Simulation summary

We ran DFT-r2SCAN on ScMn6Al6 [Imm2] and found that its net moment is 0.00 μB per atom.

We ran r²SCAN+rVV10 shifted to the HSE06 gap on Ba2(CN2)Br2 [C2/m] and found that its refractive index at 589 nm (along b) is 1.77, its refractive index at 589 nm (at 22° from c) is 1.78 and its refractive index at 589 nm (at 15° from a) is 2.01.

We ran DFT-r2SCAN on Co9HfLa2 [R-3m, no. 166] and found that its resistivity times mean free path along worst axis is 17.7 ×10⁻¹⁶ Ω m² and its spin polarisation of current is 49 %.

We ran r²SCAN+rVV10 on FeMnY2 [R3m, no. 160] and found that its states at the Fermi level per eV per atom of its element (Y 4d) is 0.76, its states at the Fermi level per eV per atom of its element (Mn 3d) is 0.64 and its states at the Fermi level per eV per atom of its element (Fe 3d) is 0.43.

When PdAgCl2F4 [P-1, no. 2] is calculated with DFT-r2SCAN, the mean Bader charge (Ag) is 1.12 e, the mean Bader charge (Pd) is 1.61 e, the mean Bader charge (Cl) is -0.21 e and the mean Bader charge (F) is -0.58 e.

We ran r²SCAN+rVV10 on MgNa6Br6Cl2 [Fm-3m, no. 225] and found that its energy of formation is -1.86 eV per atom.

We ran DFT-r2SCAN on Al4Sr2Ba [Immm, no. 71] and found that its width of hyperbolic range is 0.00 eV and its mean interband ε2 from 800 to 2500 nm is 22.

We ran DFT-r2SCAN on Ni4MnZr [F-43m, no. 216] and found that its plasma frequency is 3.25 eV, its rms Fermi velocity is 3.00 ×10⁵ m/s, its resistivity times mean free path is 15.5 ×10⁻¹⁶ Ω m² and its spin polarisation of current is -2 %.

When Al6Ag6Mg [P6/mmm, no. 191] is calculated with DFT-r2SCAN, the quadrupole coupling size (Al) is 1.60 MHz and the highest NQR line (Al) is 0.444 MHz.

We ran DFT-r2SCAN on YCu2AlSi [I4mm] and found that its field gradient Vzz (Al) is 0.05 ×10²¹ V/m², its field gradient's asymmetry (Al) is 0.00, its quadrupole coupling size (Al) is 0.178 MHz, its highest NQR line (Al) is 0.053 MHz, its field gradient Vzz (Si) is 1.50 ×10²¹ V/m² and its field gradient's asymmetry (Si) is 0.00.

When ScBiO3 [Pcca, no. 54] is calculated with DFT-r2SCAN, the nearest neighbours (Sc–O) is 1.99 Å and the nearest neighbours (Bi–O) is 2.18 Å.

When YCe3Rb4S8 [R-3m, no. 166] is calculated with r²SCAN+rVV10, the volume is 29.0 Å³ per atom.